| formula | symmetry | functional | remark | energy of mixing from BaSc2HfO6 and BaSc2ZrO6 in the Pmc21 structure [meV/atom] |
|---|---|---|---|---|
| Ba2Sc4HfZrO12 | Pm | DFT-r2SCAN | doubtful: it includes the strain energy of another functional's geometry | 0.193 |